Computed values

## ordered LaPd2As1.5P0.5 (Amm2)
DFT (PBE) results
remark: doubtful: it includes the strain energy of another functional's geometry
alloy formation enthalpy from the I4/mmm parent compounds LaPd2As2 and LaPd2P2: -1.267 meV/atom